Computed values

When BaSrRh2Si2 [P4mm] is calculated with r2SCAN+rVV10, the Ba 5d partial density of states at the Fermi level per eV per Ba atom is 0.73, the Sr 4d partial density of states at the Fermi level per eV per Sr atom is 0.58, the Rh 4d partial density of states at the Fermi level per eV per Rh atom is 0.22 and the Si 3p partial density of states at the Fermi level per eV per Si atom is 0.25.
When Tl5InI6 [C2/m, no. 12] is calculated with r2SCAN+rVV10, the energy above the hull (EAH) is 27 meV atom⁻¹, the E_coh is 2.59 eV per atom, the mass density is 6.28 g/cm3 and the formation energy E_f calculated with spin–orbit coupling (SOC) is -0.591 eV per atom.